PBEsol gives LiY₂RuO₆ in #12 a density of 5.667 g/cm³, a mean distance to the nearest neighbour of 1.998 Å, a lattice constant a of 9.491 Å, a lattice constant b of 5.310 Å, a lattice constant c of 5.373 Å and a β of the conventional cell of 124.3 °. r2SCAN predicts that Al₆AsSb₅ in #25 has a density of 4.127 g/cm³, a mean distance to the nearest neighbour of 2.606 Å, a lattice constant a of 4.315 Å, a lattice constant b of 12.96 Å, a lattice constant c of 6.084 Å and a mean distance from the Al site to its 4 nearest neighbours of 2.642 Å. PBEsol predicts that Nd2FeIrO6 in P4/mmm has a density of 8.996 g/cm³, a mean distance to the nearest neighbour of 2.075 Å, a lattice constant a of 3.881 Å, a lattice constant c of 7.751 Å and a mean distance from the Ir site to its 6 nearest neighbours of 1.952 Å. PBEsol predicts that MoCu₈ in #139 has a density of 9.382 g/cm³, a mean distance to the nearest neighbour of 2.457 Å, a lattice constant a of 9.092 Å, a lattice constant c of 2.588 Å and a mean distance from the Cu site to its 12 nearest neighbours of 2.593 Å. HSE06 predicts that InB₆Sb₇ in #146 has a density of 6.196 g/cm³, a mean distance to the nearest neighbour of 2.300 Å, a lattice constant a of 10.10 Å, a lattice constant c of 9.384 Å and a mean distance from the B site to its 4 nearest neighbours of 2.296 Å. As measured, SnO2 (tetragonal, hexagonal or orthorhombic) has a density of 6.95 g/cm³. HSE06 gives anatase-type stannic oxide in #141 a density of 6.147 g/cm³, a mean distance to the nearest neighbour of 2.053 Å, a lattice constant a of 3.991 Å, a lattice constant c of 10.22 Å and a shortest distance from Sn to another atom of 2.053 Å. HSE06 gives half-Heusler TiPtGe in F-43m (+1.2% biaxial strain in the (110) plane) a density of 9.916 g/cm³, a mean distance to the nearest neighbour of 2.569 Å, a shortest distance from Ge to its first shell of neighbours of 2.571 Å, a longest distance from Ge to its first shell of neighbours of 2.589 Å and a strain normal to the (110) plane of -1.006 %. PBEsol gives Co₃Ge₂Se₂ in #166 a density of 7.972 g/cm³, a mean distance to the nearest neighbour of 2.349 Å, a lattice constant a of 5.147 Å, a lattice constant c of 13.07 Å and a mean distance from the Se site to its 3 nearest neighbours of 2.246 Å.